First-principles data

According to LDA on r²SCAN+rVV10 geometries, the Pt(111)/wz-AlN(0001)/Pt(111) heterostructure under short-circuit conditions (8 cation planes thick, fcc Pt strained to fit the film, abrupt single-domain model, with 1/3 H added for each outermost cation at its top interface, polarized away from the top interface) (remark: the same calculation in HSE06 missed its lab check; an electrode reconstructed) has an electron barrier (interface that the polarization points away from) of 2.99 eV, an electron barrier (interface that the polarization points toward) of 3.05 eV, a hole barrier (interface that the polarization points away from) of 1.33 eV and a hole barrier (interface that the polarization points toward) of 1.28 eV.
At the HSE level, Y on Zr's site next to Y on Zr's site in HfZrO4 in Pc (an ordered alloy, in its lowest form at each charge) (remark: not checked against measurements) shows a change in formation energy at a hydrostatic volume change of -1.5% (charge 0) of 345 meV, a change in formation energy at a hydrostatic volume change of +1.5% (charge 0) of -331 meV, a change in formation energy at -2% biaxial strain in the (001) plane (charge 0) of 543 meV, a change in formation energy at +2% biaxial strain in the (001) plane (charge 0) of -489 meV, a change in formation energy at -1% strain under uniaxial stress along [100] (charge 0) of -2 meV and a change in formation energy at +1% strain under uniaxial stress along [100] (charge 0) of 0 meV.
According to r²SCAN+rVV10//rev-vdW-DF2, (CH3)2NNH2* → CH3N(CH2)NH2* + H* on Ru(0001) precovered with 9.8 O/nm² (slab area 1.02 × 10⁻¹⁴ cm² per cell) (remark: the same calculation in rev-vdW-DF2 missed its lab check on clean surfaces' barriers) has an activation barrier from the adsorbed reactant of 1.23 eV and an energy of the transition state less that on the clean surface, both relative to the gas of 0.39 eV.
At the DFT-LDA level, antipolar orthorhombic (Pbca) HfO2 with Sc on 6.25% of the cation sites and compensating vacancies on 1.56% of the O sites (clamped to the polar phase's (111) plane at -3% biaxial strain, in its own lowest orientation, one quasi-random Hf30Sc2O63 cell) (remark: not checked against measurements) shows an energy relative to the polar Pca21 film of -28.0 meV per formula unit.
At the PBE0-D3(BJ)//ωB97X-D3(BJ) level, the gas-phase ligand exchange TaH3Cp2 + Zn(C2H5)2 → TaH2(C2H5)Cp2 + ZnH(C2H5) (remark: not checked against measurements; part of the path wasn't followed, so the barrier may be higher) shows a transition-state enthalpy at 298 K (relative to the separated reactants, singlet path) of 84.2 kJ/mol.
At the r²SCAN level, cleavage along the (111) plane of lead(II) selenide (PbSe) in Fm-3m (cleavage between adjacent Se and Pb planes spaced 1.78 Å apart) shows a largest atomic magnetic moment (at a rigid opening of 2.6 Å) of 0.20 μB and a largest atomic magnetic moment (at a rigid opening of 3.6 Å) of 0.27 μB.
According to r²SCAN on r²SCAN+rVV10 geometries, a surface Zn atom (bonded to 3 S, and to O of the adsorbate; 0.3 Å below the adsorbate-free surface's top heavy atom) beside intact adsorbed acetylacetone (enol) on bare zinc-blende ZnS(110) (adsorbed at a surface density of 0.82 × 10¹⁴ per cm²) has a Bader charge of Zn (ground state) of 1.00 e and a Bader charge of Zn (with the core hole, counting its charge) of 1.50 e.
According to optB88-vdW//rev-vdW-DF2, the reaction Ni(tmeda)Cl2* + SiCl3* → Ni(tmeda)Cl* + SiCl4* on Ni/Si-terminated NiSi(010) (axes b < a < c) (tmeda: tetramethylethylenediamine) (remark: the same calculation in rev-vdW-DF2 missed its lab check) has an activation barrier from the separately adsorbed reactants of 1.49 eV.
According to PBEsol ΔSCF on r²SCAN+rVV10 geometries, a surface Si atom (bonded to 3 Co and 2 Si, and to Cl and Nb of the adsorbate; level with the adsorbate-free surface's top heavy atom; one of 2 alike) beside reacted NbCl5 (split into Cl3Nb (on Co and Si) and 2 × Cl (on Si)) on adsorbate-free (111) surface of CoSi2 with Si/Co/Si as its top three atomic layers (adsorbed at a surface density of 0.91 × 10¹⁴ per cm²) (remark: its lab check passed, but had no case like this; other products may be lower) has a core-level Si 2p3/2 binding energy (from the Fermi level, calibrated to one measured line) of 99.76 eV and a core-level Si 2p3/2 binding-energy shift (relative to the substrate's own line) of 0.18 eV.
At the ωB97X-D3(BJ) level, the gas-phase ScBr3 + CH3 → ScBr2 + CH3Br abstraction transition state (doublet reaction channel) shows a magnitude of the imaginary frequency of 493 cm-1, a Sc-C distance (additional bond between the two reactants) of 4.04 Å, a Sc-C Mayer bond order (additional bond between the two reactants) of 0.17, a total Hirshfeld charge on the first reactant's atoms of -0.07 e and a net spin population on the first reactant's atoms of 0.54.
According to CCSD(T)//ωB97X-D3(BJ), the reaction of Ta(CH3)3ClF with HF to form Ta(CH3)3F2 and HCl in the gas phase (remark: the same calculation in ωB97M-V missed its lab check on activation energies; its basis overbinds saddles with such heavy atoms, so the barrier is probably too low) has an activation enthalpy at 298 K (from separated reactants, singlet path) of 23.1 kJ/mol.
According to r²SCAN, an O atom (bonded to 2 In and 2 Zn; 3.57 Å from the defect) at an O vacancy holding one H (charge -1; as H on metal; the missing O was bonded to 3 In; nearest metals In at 1.8 Å, In at 2.1 Å, In at 2.7 Å, In at 3.5 Å and In at 3.6 Å) in amorphous In-Zn oxide (In:Zn = 2:1) (remark: not checked against measurements; a learned potential made the glass; it may ionize in a larger cell; metals trap two of the electrons, and in HSE06 such forms are almost never as stable as charge +1; without the cell's charged background, about 0.2 eV higher per unit of positive charge; with the core hole its sign may differ) has an initial-state O 1s binding-energy shift (relative to its element's mean in the defect-free film) of 0.10 eV and an initial-state O 1s binding-energy shift (relative to the same atom without the defect) of -0.26 eV.
At the PBEsol ΔSCF on r²SCAN+rVV10 geometries level, a Cl atom (in Cl3Si; bonded to Si, and to Al of the surface; Cl-Si 2.24 Å, Cl-surface Al 2.34 Å) of the adsorbed product of the step Si2Cl6 → SiCl3* + SiCl3* (SiCl3 = trichlorosilyl) on bare AlN (10-10) substrate (adsorbed at a surface density of 1.08 × 10¹⁴ per cm²) (remark: its lab check passed, but had no case like this; the product may have lower forms) shows a core-level Cl 2p3/2 binding energy (from the vacuum level of the adsorbate-free surface, calibrated to one measured line) of 204.76 eV.
At the RPBE ΔSCF on r²SCAN+rVV10 geometries level, a C atom (bonded to 3 H and N; one of 4 alike) of intact adsorbed Hf(NEtMe)4 on clean, distorted cubic TaN(100) surface (adsorbed at a surface density of 0.65 × 10¹⁴ per cm²) (remark: its lab check passed, but had no case like this; the thin slab distorts; the surface is metastable, as it has a lower form; the slab is probably too thin, so it may be 0.4 eV off; the hole is probably overscreened in this small cell) shows a core-level C 1s binding energy (from the Fermi level, calibrated to one measured line) of 286.16 eV.
According to rev-vdW-DF2//r²SCAN+rVV10, MeOH adsorbed on graphite(0001) (molecular adsorption, coverage 0.77 nm⁻²) has an adsorption energy (negative if bound) of -0.21 eV.
According to PBEsol ΔSCF on r²SCAN geometries, S_N-Mg_B in boron nitride (BN) in F-43m (charge 0, atom: B with 3 N at 1.54 to 1.55 Å and 1 S at 1.78 Å, 1.8 Å from the defect) (remark: such values missed their lab check, which had only other elements) has a core-level B 1s binding-energy shift (relative to the perfect crystal) of -0.27 eV.
According to PBE0-D3(BJ) on r²SCAN+rVV10 geometries, the reaction Zn-O + H2 → Zn-H + H-O of one molecule with one Zn-O bond in amorphous InGaZnO4 (at one 2.06 Å bond picked as typical, with the attacked Zn bonded to 5 O, and the leaving O to 2 Zn and 2 In at angles of 84°, 115° and 138° to the bond) (remark: a learned potential made the glass) has a calculated gap of the cell at Γ (before the molecule comes) of 3.42 eV and a calculated gap of the cell at Γ (with the molecule beside it, before it reacts) of 3.52 eV.
At the HISS level, Zr on Si's site next to interstitial O in α-quartz SiO2 in P3221 (net spin 1 μB at charge +1 and 0 μB at charge 0) (remark: it has rearranged away from the named sites; one vibration describes it poorly; such barriers missed their lab check, and real ones can be far lower) shows a Marcus capture barrier (electron capture at charge +1) of 1.62 eV, a classical capture barrier from the configuration-coordinate curves (hole capture at charge 0) of 0.01 eV and a Marcus capture barrier (hole capture at charge 0) of 0.01 eV.
At the HSE06 on r²SCAN geometries level, an O atom (bonded to 2 Ga and 1 Zn; 2.80 Å from the defect) at an O vacancy holding one H (charge -1; as H on metal; the missing O was bonded to 1 Ga and 3 Zn; nearest metals Zn at 1.7 Å, Ga at 1.8 Å, Zn at 2.1 Å, Zn at 2.1 Å and Ga at 3.4 Å) in amorphous mixed oxide of indium, gallium and zinc in the atomic proportions 1:3:6 (remark: such values missed their lab check; a learned potential made the glass; it may ionize in a larger cell; metals trap two of the electrons, and in HSE06 such forms are almost never as stable as charge +1) shows a quadrupole coupling C_Q of ¹⁷O of 5.46 MHz.
According to r²SCAN, an O atom (bonded to 3 Ga; 2.84 Å from the defect) at interstitial H (charge -1; as H on metal; nearest metals Ga at 1.6 Å, Ga at 2.9 Å, In at 3.4 Å, In at 3.4 Å and Ga at 3.5 Å) in amorphous In-Ga mixed oxide with a molar In-to-Ga ratio of 1:5 (remark: not checked against measurements; a learned potential made the glass; usually not the lowest form at this charge; without the cell's charged background, about 0.2 eV higher per unit of positive charge; with the core hole its sign may differ) has an initial-state O 1s binding-energy shift (relative to its element's mean in the defect-free film) of 0.50 eV and an initial-state O 1s binding-energy shift (relative to the same atom without the defect) of -0.26 eV.
At the r²SCAN+rVV10 level, the etch step NF3(g) → F (on 1 Ge) + NF2 (on 1 O) (NF3 breaking its N-F bond) on bare (110) surface of rutile GeO2 (simulation box with 1.07 nm² in-plane area) (remark: not checked against measurements; sensitive to the slab's thickness) shows an adsorption energy before reaction (negative if bound) of -0.44 eV and a reaction energy (from the separated reactants to the product) of -1.84 eV.
At the PBEsol on rescaled r²SCAN geometries level, a free-standing 1.57 nm diameter [110] nanowire of TaP in I41md (58 atoms per repeat, as Ta29P29) (remark: not checked against measurements; partly reconstructed from the ideal cut) shows an excess energy over the bulk crystal (0 K) of 0.664 eV/atom and an excess energy per nominal surface area (0 K) of 2.69 J/m².
According to r²SCAN, GaN (P63mc) with Hf on 6.25% of the Ga sites (2.7×10²¹ cm⁻³) (periodic array of neutral dopants, at the undoped r2SCAN lattice, no spin-orbit coupling) (remark: the same calculation in HSE06 missed its lab check) has a rise of the absorption edge (undoped host with as many electrons in rigid bands) of 2.209 eV, an optical effective mass (undoped host with as many electrons in rigid bands) of 0.638 m_e and a unscreened plasma energy (undoped host with as many electrons in rigid bands) of 2.44 eV.
According to r²SCAN+rVV10 on rev-vdW-DF2 geometries, an ordered monolayer of the phosphonic acid C11H26NO3P (R-PO(OH)2 → RPO3H* + H*, R = 11-aminoundecyl, H* on a surface anion) on bare (001)-oriented monoclinic WO3 surface (1.84 molecules per square nanometre, with 1 in the computational cell) (remark: this kind of calculation missed its lab check; such changes were mostly too negative; protons moved, so the layer isn't quite the equation's product) has a change in work function on coating (the step in the vacuum level, with no band bending) of -1.13 eV.